Relaxed structures from a DFT study of As on C's site in B4C (Cm)

They can include metastable forms and reference structures, such as a clean host or a free molecule. Learned potentials proposed many of the starting structures, and made any amorphous part.

A periodic cell (AsB96C23, charge -3), relaxed in DD-RSH-CAM with forces of up to 0.13 eV/Å left:
120
Lattice="-4.8622 0 8.8409 -8.7521 -5.594 -0.0004 8.7521 -5.594 0.0004" pbc="T T T"
B -4.352 -8.402 0.006
B 0.908 -9.739 0.45
B -3.483 -6.954 0.543
B 0.867 -7.005 0.503
B 5.261 -6.958 0.515
B -3.488 -4.259 0.511
B 0.852 -4.156 0.514
B 5.263 -4.235 0.532
B 0.898 -1.442 0.469
B -0.529 -10.259 1.347
B -6.337 -6.506 1.286
B 2.372 -6.473 1.33
B -6.331 -4.691 1.257
B 2.367 -4.675 1.345
B -1.995 -3.701 1.346
B -1.99 -1.904 1.337
B -1.984 -9.287 1.352
B -4.926 -7.498 1.415
B -1.988 -7.494 1.352
B 3.806 -7.473 1.402
B -0.576 -6.496 1.431
B -0.581 -4.683 1.43
B -4.927 -3.694 1.39
B 3.812 -3.707 1.431
B -0.542 -0.922 1.352
B 1.024 -9.717 2.167
B 0.994 -1.436 2.201
B -3.435 -6.978 2.277
B 0.947 -7.01 2.262
B 5.314 -6.959 2.262
B -3.438 -4.213 2.259
B 5.325 -4.229 2.277
B 0.916 -4.148 2.286
B -8.602 -5.608 2.646
B -6.87 -5.579 2.691
B -2.545 -8.374 2.802
B 1.84 -5.579 2.786
B -2.567 -2.797 2.789
B -4.359 -8.404 2.897
B 0.025 -5.592 2.9
B -4.365 -2.785 2.876
C 1.038 -8.363 3.049
C -3.311 -5.588 3.095
C 5.426 -5.603 3.063
C 0.996 -2.758 3.114
B -4.65 -5.596 3.576
B -0.322 -2.586 3.744
B -0.23 -8.729 3.772
B 4.214 -5.582 3.843
C -1.671 -8.326 4.112
C -6 -5.589 4.059
C 2.77 -5.585 4.093
C -1.684 -2.833 4.105
C -5.116 -8.39 4.385
B 1.917 -8.387 4.383
B -2.443 -5.582 4.422
C -0.707 -5.591 4.394
B 6.256 -5.588 4.434
As -9.12 -5.023 4.39
C -5.095 -2.788 4.37
B 1.91 -2.794 4.414
B -5.97 -6.956 4.94
B -1.577 -7.003 4.923
B 2.791 -6.952 4.932
B -5.916 -4.213 4.934
B -1.572 -4.169 4.942
B 2.753 -4.239 4.944
B -1.968 -9.589 5.046
B -1.614 -1.474 5
B -4.509 -9.299 5.748
B -4.458 -7.487 5.746
B -4.406 -3.681 5.748
B -4.444 -1.904 5.737
B -3.197 -10.358 5.819
B 1.367 -7.485 5.845
B -0.07 -6.495 5.759
B -0.073 -4.7 5.76
B -3.063 -0.938 5.847
B -7.396 -7.531 5.895
B -8.833 -6.635 5.857
B -3.016 -6.493 5.85
B -3.001 -4.681 5.854
B -7.297 -3.679 5.933
B 1.349 -3.712 5.858
B -8.392 -4.905 6.266
B -10.116 -4.18 6.634
B -1.495 -7.017 6.684
B 2.887 -6.965 6.676
B -5.872 -6.94 6.689
B -5.769 -4.212 6.687
B -1.496 -4.183 6.696
B 2.848 -4.209 6.689
B -1.546 -1.462 6.722
B -4.999 -8.376 7.194
B -0.625 -5.598 7.211
B -4.952 -2.784 7.189
B -6.783 -8.391 7.343
B -11.224 -5.62 7.301
B -2.427 -5.595 7.327
B -6.726 -2.78 7.337
B -9.477 -5.646 7.352
C -1.32 -8.398 7.497
C -5.812 -5.566 7.497
C 3.021 -5.592 7.487
B -7.34 -5.488 7.539
C -1.338 -2.845 7.543
B -2.67 -8.415 7.941
B 1.679 -5.59 7.974
B -2.682 -2.758 7.973
C -4.014 -8.366 8.45
C 0.343 -5.592 8.491
C -4.024 -2.802 8.476
C -8.445 -5.637 8.569
C -7.496 -8.381 8.831
C -11.882 -5.606 8.764
B -4.952 -5.59 8.823
C -3.162 -5.576 8.807
B 3.906 -5.591 8.787
B -9.214 -2.799 8.821
C -7.482 -2.81 8.814
